Simulation summary

G0W0@r²SCAN predicts that MnO4V (space group Imma) (start: r²SCAN) has a r2SCAN+G0W0 band gap of 2.04 eV, a smallest direct QP gap between same-spin bands from single-shot GW on r2SCAN of 2.13 eV, a splitting between majority- and minority-spin conduction band minima in r²SCAN-based G0W0 of 0.00 eV and an energy separation between the spin-up and spin-down valence band maxima in single-shot GW starting from r2SCAN of 0.00 eV.
rev-vdW-DF2 predicts that AsBiSe3 (space group Pnma) has a ρ_calc of 6.51 g/cm3 and a formation energy ΔE_cp relative to the most competing phases of 39 meV per atom.
r²SCAN gives Cu2CdSiSeS3 (space group Cm) a r2SCAN electronic dielectric constant of 7.16.
r²SCAN+rVV10 gives Cu2MnSiTe4 (space group I-42m) a calculated band gap E_g of 0.80 eV.